formula	symmetry	system	theory	remark	VBM depth below vacuum [eV]
NaP	-	(001) slab, t ≈ 10 Å, outermost Na atoms replaced with Cs	TASK	-	0.60
double perovskite Cs₂AgAuCl₆	No. 139	(100) facet, thickness t = 3.6 Å	HISS+SOC	-	7.56
AlSiO₃	-	(101̄0) slab, ≈8-Å-thick layer with the outermost O substituted by Se, indices in the ordered crystal's lattice basis	r2SCAN	-	5.19
In2Ga3N3As2	Cm	(010) surface, 5.4 Å film	PBEsol	-	5.22
Mg₂AgInS₄	No. 8	(010) facet, thickness t = 4.1 Å	AM05	-	5.82
Al2BPAs2	P3m1	(11-20) surface, 9.4 Å film	PBEsol	-	4.97
ScSb₅Se₆Te₃	No. 8	isolated sheet, number of layers: 2	rVV10	doubtful	4.41
GaInAs₂	No. 26	(110) facet, thickness t = 7.2 Å	r2SCAN	-	5.18